First-principles data

Within r2SCAN+rVV10, MoTe2 (P31m) is found to have a volumetric mass density of 7.47 g cm⁻³, an energy relative to competing phases of 138 meV/atom, an E_coh of 3.84 eV/atom and a total DOS at the Fermi energy of 0.22 per eV per atom. Measurements on MoTe2 (P63/mmc) find a density of 7.7 g/cm³ and a cohesive energy of 4.05 eV per atom (heats of formation).
Within DFT-r2SCAN, SrBiFe2O6 (R-3) is found to have a V/N of 11.6 Å3/atom.
MoMn3O6 (R-3m) was studied in r2SCAN+U, where its V/N equals 15.8 Å3/atom.
Within r2SCAN+U, FeLi4O5 (I4/m) is found to have a formation energy of -1.66 eV/atom.